Calculated properties

interstitial Y in organosilicate glass (SiCOH) with a CH3/Si ratio of 2/3 (q = +1, midgap Fermi level, mean over the most stable site in each supercell) was studied in DD-PBE0 on r2SCAN geometries (remark: not checked against measurements; the glass is a bond-switching model), where its solution energy relative to a free Y atom equals -4.98 eV.
The V_C–N complex in TaC (space group Fm-3m) (N adjacent to 6 Ta, relative to the defect-free crystal and gas-phase N2, pure C as reservoir for the removed C) was studied in r²SCAN (remark: not checked against measurements), where its dissolution energy neglecting zero-point vibrations equals -0.79 eV and its heat of solution with zero-point correction equals -0.78 eV.